First-principles data

r2SCAN+U predicts that monoclinic nickel trifluoride in #12 has a volume per atom of 15.1 Å3/atom. DFT (PBE) predicts that rhombohedral As1 Cl2 Th2 in #166 has an isolated-layer ionization energy IE (work function if metallic) of 3.58 eV, a vacuum level offset ΔE_vac between the two sides of an isolated layer of 0.00 eV, a calculated bulk-to-monolayer band-gap widening of 0.00 eV, a net magnetic moment per unit area of a freestanding monolayer of 0 μB per nm² and an exfoliation energy per unit area of 0.60 meV Å⁻². r2SCAN meta-GGA gives orthorhombic Cu1 O2 Pd1 in #53 a volume per atom of 11.6 Å3/atom. HSEsol predicts that Nb2S9 in C2 has a formation energy per atom of -0.56 eV/atom. DFT (PBE) predicts that trigonal As2 Ge5 S5 in #156 has a net magnetization of 0.00 μ_B/atom. r2SCAN meta-GGA predicts that orthorhombic Cl1 Co2 Cs1 F5 in #46 has a degree of spin polarisation of a current flowing in the best direction of 0.0 %, a largest altermagnetic splitting between spin-up and spin-down bands of 0.00 eV and an average altermagnetic spin splitting of 0.000 eV. r2SCAN+rVV10 gives tetragonal Mg2 N5 S2 Sm3 in #129 a formation energy per atom of -1.44 eV/atom. r2SCAN meta-GGA predicts that tetragonal Be2 Co2 Pd1 in #139 has a formation energy per atom of -0.28 eV/atom. r2SCAN meta-GGA gives Sm2Tc2O7 in Fd-3m (remark: 4f moments left out) a max. atomic moment of 1.71 μ_B, a magnetization of 0.00 T and an energetic preference for ferromagnetism over the lowest-lying alternative ordering of -58 meV per magnetic atom. DFT (PBE) predicts that monoclinic H2 Mg1 O5 P2 in #6 has a net magnetization of 0.00 μ_B/atom. r2SCAN meta-GGA predicts that NaAg2LuF8 in I422 has a net magnetization of 0.00 μ_B/atom. r2SCAN meta-GGA predicts that hexagonal Pt3 Y2 Zn1 in #194 has a ρ of 12.48 g cm⁻³, an energy relative to competing phases of 38 meV/atom, a cohesive energy E_c of 5.58 eV/atom and a D(E_F) of 0.47 per eV per atom. r2SCAN+U gives monoclinic Nb1 O5 V4 in #12 a net magnetization of 0.00 μ_B/atom. r2SCAN meta-GGA gives Cs2CdSn in Cmcm a ρ of 4.41 g cm⁻³, an energy relative to competing phases of -57 meV/atom and a cohesive energy E_c of 1.72 eV/atom. DFT (PBE) predicts that tetragonal Ca1 Cu2 La1 O4 in #121 has a formation energy per atom of -1.96 eV/atom. r2SCAN+U predicts that orthorhombic F4 K1 V1 in #63 has a max. atomic moment of 1.50 μ_B, a magnetization of 0.00 T and an energetic preference for ferromagnetism over the lowest-lying alternative ordering of -18 meV per magnetic atom.